Simulation summary

bare W(110), O atom (in CO; bonded to C, and to W of the surface; one of 2 alike) of the adsorbed product of the step Co(C5H5)(CO)* → Co(C5H5)* + CO* (earlier: CoCp(CO)2 dissociates at its bond to CO), coverage 0.88 per nm² / r2SCAN+rVV10 (remark: the product may have lower forms) / bond length d(O-C) 1.26 Å / bond length between adsorbate O and surface W 2.22 Å / height along the surface normal, measured from the adsorbate-free slab's topmost heavy atom 2.2 Å
Si(100)-(2×1) slab with one NH2 at the same end of every dimer in a row and one H at the opposite end, O atom (in CO2; bonded to C, and to Si of the surface) of reacted CO2 (inserted into a surface Si-Si bond), areal coverage of 0.85 per square nanometer / r2SCAN+rVV10 (remark: other products may be lower) / bond length d(O-C) 1.35 Å / bond length between adsorbate O and surface Si 1.69 Å / height along the surface normal, measured from the adsorbate-free slab's topmost heavy atom -0.4 Å
amorphous SiO2 with 4.1 F per nm², O atom (bonded to C and Hf, and to Si of the surface) of intact adsorbed Hf(MeCp)2Me(OMe), coverage 0.69 per nm² / r2SCAN+rVV10 (remark: one small patch, and a learned potential made the glass; the surface is metastable, as it has a lower form; partly dissociated, with a bond stretched by over 18%) / bond length d(O-C) 1.43 Å / bond length d(O-Hf) 2.34 Å / bond length between adsorbate O and surface Si 1.71 Å / height along the surface normal, measured from the adsorbate-free slab's topmost heavy atom -0.2 Å